Calculated properties

## Tl4Br3At [Cmmm], Pb substituting for Tl (next to 2 At and 4 Br), 1 in 16
r2SCAN results
ΔE_sub: 1.4 eV